crystal & symmetry & case & method & specific surface energy [J/m2] \\
\hline
tetragonal dimanganese arsenide(100) surface & P4/nmm & 7.1-Å-thick slab & PET-OMat-S (machine-learned potential) & 1.26 \\
RuCoNiAl6 & P3m1 & (11-20) surface, 8.1 Å film & PET-OMat-S (machine-learned potential) & 1.40 \\